First-principles data

We ran ωB97X-D3(BJ) on the initial complex formed between ScCl3 and HCOOH in the gas phase before protolytic cleavage to Sc(HCOO)Cl2 and HCl (calculated as a singlet) and found that its H-Cl distance (bond that the reaction forms) is 2.05 Å and its H-Cl Mayer bond order (bond that the reaction forms) is 0.17.